First-principles data

Calculations on Mn substituting for Ru (Mn_Ru) in CsCl-type ruthenium monosilicide (substituted fraction x = 1/16) with PET-OMat-S (machine-learned potential) yield a substitutional energy of 0.4 eV.

With r2SCAN, we obtain for monoclinic Ga6PSb5 in Pm an a-axis length of 7.376 Å, a lattice parameter b of 4.260 Å and a lattice parameter c of 10.42 Å.